First-principles data

r2SCAN run on Au2RhIn (P4/mmm) finished: mass density = 14.92 g cm⁻³, energy relative to competing phases = 17 meV per atom, atomisation energy per atom = 3.91 eV atom⁻¹, N(E_F) = 0.23 per eV per atom